{"formula": "MoPt", "sg": "#123", "case": "(101) surface plane, 6.8 Å film", "xc": "LDA (VWN)", "average DOS within approximately ±0.2 eV of the Fermi level [states/eV per atom]": 1.144}
{"formula": "YPt2Al", "sg": "#166", "case": "(11-20) surface plane, 4.3 Å film", "xc": "DFT-HSE06", "remark": "doubtful", "average DOS within approximately ±0.2 eV of the Fermi level [states/eV per atom]": 0.217}
{"formula": "Hf2GaC", "sg": "#166", "case": "(11-20) surface plane, 6.5 Å film", "xc": "DFT-HSE06", "remark": "doubtful", "average DOS within approximately ±0.2 eV of the Fermi level [states/eV per atom]": 0.519}
{"formula": "Ir4Co", "sg": "#166", "xc": "DFT-PBEsol", "average DOS within approximately ±0.2 eV of the Fermi level [states/eV per atom]": 1.003, "spin polarization around the Fermi energy [%]": -10.98, "Hill shear modulus [GPa]": 219.0, "Hill Young's modulus E_H [GPa]": 543.4, "c11 [GPa]": 692.5, "c12 [GPa]": 210.2}
{"formula": "Y2RhNiAl", "sg": "#44", "case": "(100) surface plane, 8.2 Å film", "xc": "DFT-HSE06", "average DOS within approximately ±0.2 eV of the Fermi level [states/eV per atom]": 0.596}
{"formula": "RhCo2Ni", "sg": "#156", "case": "(11-20) surface plane, 3.8 Å film", "xc": "DFT-PBEsol", "average DOS within approximately ±0.2 eV of the Fermi level [states/eV per atom]": 1.410, "spin polarization around the Fermi energy [%]": -52.26, "largest single-site spin moment (m_max) [μ_B]": 1.992}
{"formula": "Mn2FeGa", "sg": "#225", "case": "(110) surface plane, 4.1 Å film", "xc": "SOGGA", "average DOS within approximately ±0.2 eV of the Fermi level [states/eV per atom]": 1.077, "spin polarization around the Fermi energy [%]": -18.97, "largest single-site spin moment (m_max) [μ_B]": 3.102}
{"formula": "MgYPdAu", "case": "(110) surface slab, about 12 Å thick, with Cu for the outermost Au", "xc": "DFT-PBEsol", "average DOS within approximately ±0.2 eV of the Fermi level [states/eV per atom]": 0.604}
{"formula": "Fe2Mo", "sg": "P63/mmc", "case": "(10-10) surface, 12.0 Å film", "xc": "vdW-DF2", "average DOS within approximately ±0.2 eV of the Fermi level [states/eV per atom]": 1.405, "spin polarization around the Fermi energy [%]": -1.30, "largest single-site spin moment (m_max) [μ_B]": 2.225}
{"formula": "YIrPtSi2", "sg": "#129", "case": "(100) surface plane, 4.1 Å film", "xc": "DFT-r2SCAN", "average DOS within approximately ±0.2 eV of the Fermi level [states/eV per atom]": 0.743}
{"formula": "NbTi2SiC4", "sg": "#156", "case": "(11-20) surface plane, 4.9 Å film", "xc": "r2SCAN+SOC", "average DOS within approximately ±0.2 eV of the Fermi level [states/eV per atom]": 0.214}
{"formula": "Sc4PS4", "sg": "#87", "case": "(110) surface plane, 17.3 Å film", "xc": "DFT (LDA)", "average DOS within approximately ±0.2 eV of the Fermi level [states/eV per atom]": 0.306}
{"formula": "RuPdP", "sg": "F-43m", "case": "(110) surface, 9.8 Å film", "xc": "WC", "average DOS within approximately ±0.2 eV of the Fermi level [states/eV per atom]": 0.560}
{"formula": "NiAu2Zn", "case": "(110) surface slab, about 8 Å thick, with Pd for the outermost Au", "xc": "DFT-PBEsol", "remark": "doubtful", "average DOS within approximately ±0.2 eV of the Fermi level [states/eV per atom]": 0.607}
{"formula": "PdNiAuIn2", "sg": "#156", "case": "(11-20) surface plane, 6.6 Å film", "xc": "DFT-PBEsol", "average DOS within approximately ±0.2 eV of the Fermi level [states/eV per atom]": 0.563}
{"formula": "Sc2Mn2Ga2C", "sg": "#12", "case": "(010) surface plane, 8.2 Å film", "xc": "DFT-r2SCAN", "remark": "doubtful: the cells may be in different spin or electronic states, so their differences needn't come from the stated change", "average DOS within approximately ±0.2 eV of the Fermi level [states/eV per atom]": 0.515, "spin polarization around the Fermi energy [%]": 1.07}
{"formula": "AgAl", "sg": "#129", "case": "(100) surface plane, 7.1 Å film", "xc": "TASK", "remark": "doubtful", "average DOS within approximately ±0.2 eV of the Fermi level [states/eV per atom]": 0.270}
{"formula": "CrIr2", "sg": "#189", "xc": "PBEsol+SOC", "average DOS within approximately ±0.2 eV of the Fermi level [states/eV per atom]": 0.958}
{"formula": "Pd3Ag2Sn", "sg": "#10", "case": "(001) surface plane, 20.8 Å film", "xc": "DFT-r2SCAN", "average DOS within approximately ±0.2 eV of the Fermi level [states/eV per atom]": 0.320}
{"formula": "ordered FeGe0.5Si0.5", "sg": "#123", "case": "(110) surface plane, 7.9 Å film", "xc": "DFT-r2SCAN", "average DOS within approximately ±0.2 eV of the Fermi level [states/eV per atom]": 0.561}
{"formula": "L21 MnRh2Al", "xc": "HISS", "average DOS within approximately ±0.2 eV of the Fermi level [states/eV per atom]": 0.205, "spin polarization around the Fermi energy [%]": -18.21, "largest single-site spin moment (m_max) [μ_B]": 4.266}
{"formula": "Ir3Zn", "sg": "#44", "case": "(100) surface plane, 4.1 Å film", "xc": "DFT-PBEsol", "average DOS within approximately ±0.2 eV of the Fermi level [states/eV per atom]": 1.434}
{"formula": "Mn2TiS4", "sg": "#8", "case": "(010) surface plane, 6.4 Å film", "xc": "DFT-PBEsol", "average DOS within approximately ±0.2 eV of the Fermi level [states/eV per atom]": 0.509, "spin polarization around the Fermi energy [%]": -15.49, "largest single-site spin moment (m_max) [μ_B]": 3.177}
{"formula": "GdRu2B2", "sg": "#70", "xc": "PBEsol+U+SOC", "average DOS within approximately ±0.2 eV of the Fermi level [states/eV per atom]": 0.396, "largest single-site spin moment (m_max) [μ_B]": 6.864, "maximum absolute local orbital moment [μ_B]": 0.002}
{"formula": "Ta3W4Mo", "sg": "P4/mmm", "case": "(110) surface, 9.0 Å film", "xc": "DFT-PBEsol", "remark": "doubtful", "average DOS within approximately ±0.2 eV of the Fermi level [states/eV per atom]": 0.741}
{"formula": "TiSiSb", "case": "(100) surface slab, about 9 Å thick (on the ordered crystal's own axes)", "xc": "DFT-r2SCAN", "average DOS within approximately ±0.2 eV of the Fermi level [states/eV per atom]": 0.661}
{"formula": "Mg3HfNi4", "sg": "#123", "case": "(110) surface plane, 6.5 Å film", "xc": "GAM", "remark": "doubtful", "average DOS within approximately ±0.2 eV of the Fermi level [states/eV per atom]": 0.567}
{"formula": "MnN", "sg": "I4/m", "xc": "DFT-HSE06", "average DOS within approximately ±0.2 eV of the Fermi level [states/eV per atom]": 0.153}
{"formula": "ordered TaW0.5Mo0.5", "sg": "#123", "case": "(110) surface plane, 6.8 Å film", "xc": "BEEF-vdW", "average DOS within approximately ±0.2 eV of the Fermi level [states/eV per atom]": 1.049}
{"formula": "V4NiGa", "sg": "#65", "case": "(100) surface plane, 9.8 Å film", "xc": "r2SCAN+rVV10", "average DOS within approximately ±0.2 eV of the Fermi level [states/eV per atom]": 0.973}
{"formula": "FeCo4Al3", "sg": "#123", "xc": "DFT-HSE06", "average DOS within approximately ±0.2 eV of the Fermi level [states/eV per atom]": 0.147, "spin polarization around the Fermi energy [%]": 35.55, "largest single-site spin moment (m_max) [μ_B]": 3.229}
{"formula": "Ba3Sr2In4", "sg": "#164", "case": "(10-11) surface plane, 9.2 Å film", "xc": "DFT-HSE06", "average DOS within approximately ±0.2 eV of the Fermi level [states/eV per atom]": 0.438}